Calculated properties

crystal	space group	method	density [g/cc]	E_coh [eV per atom]	N(EF) [per eV per atom]
MnCa2N2	I4/mmm	r2SCAN+rVV10	3.43	4.39	0.541